Simulation summary

With LDA, we obtain for YScInN3 [Cm] (+3% shear strain between [001] and [010]) a hole mass (harmonic mean over directions) of 0.451 m_e.
With r2SCAN, we obtain for ZnSnO₃ [R32] a hole mass (harmonic mean over directions) of 1.660 m_e.
Calculations on TiRuTe [F-43m] (+4.5% biaxial strain in the (111) plane, other dimensions held) with PBE yield a hole mass (harmonic mean over directions) of 0.576 m_e, an energy relative to the unstrained cell of 69.56 meV/atom and a mean in-plane stress, positive in tension of 11.48 GPa.
With LDA, we obtain for NaBr [Fm3̄m] (constrained to the AgBr lattice) a hole mass (harmonic mean over directions) of 0.771 m_e, a shear modulus (Hill average) of 18.62 GPa, a Young's modulus (Hill average) of 48.86 GPa, an elastic constant C11 of 96.29 GPa and an elastic constant C12 of 16.78 GPa. In the lab, unstrained NaBr (Fm-3m) shows a Young's modulus of 29 GPa. In the lab, unstrained NaBr (NaCl type, Fm-3m) shows a C11 of 39.7 GPa (single crystal, 298 K). In the lab, unstrained NaBr (rock salt, Fm-3m) shows a shear modulus of 11.41 GPa (300 K, Hill average of single-crystal constants, ultrasonic pulse). In the lab, unstrained NaBr (rock-salt, Fm-3m) shows a C12 of 9.7 GPa (single crystal, 293 K).
Calculations on Sr₃Si₂P₄ [C2/c] (constrained to the Sr₃Si₂As₄ lattice) with r2SCAN yield a hole mass (harmonic mean over directions) of 1.260 m_e.
Calculations on Na₂TaNbO₆ [R3] with GLLB-SC (remark: doubtful) yield a hole mass (harmonic mean over directions) of 3.379 m_e.
Calculations on Zn₄SSe₂Te [Pmm2] (uniaxial strain ∥ [100]: -1%) with PBE yield a hole mass (harmonic mean over directions) of 0.256 m_e.
Calculations on Pb₂ZrSnO₆ [R3m] with LDA yield a hole mass (harmonic mean over directions) of 0.819 m_e and an energy relative to the P4/mmm structure of -49.58 meV/atom.
Calculations on SrPbTiSnO₆ [R3m] (uniaxial strain ∥ [0001]: +1.5%) with PBE (remark: doubtful) yield a hole mass (harmonic mean over directions) of 1.370 m_e.
With PBEsol, we obtain for HfZr₃O₈ [Amm2] (remark: doubtful) a hole mass (harmonic mean over directions) of 1.624 m_e.
With r2SCAN+rVV10, we obtain for Mn2STe [Pm] (+0.75% uniaxial strain along [100]) a hole mass (harmonic mean over directions) of 0.773 m_e and a largest spin moment on one atom of 4.083 μB.
With LDA, we obtain for Cd5Se4Te [I-4m2] a hole mass (harmonic mean over directions) of 0.134 m_e, a shear modulus (Hill average) of 13.21 GPa, a Young's modulus (Hill average) of 36.99 GPa, an elastic constant C11 of 87.68 GPa and an elastic constant C12 of 43.55 GPa.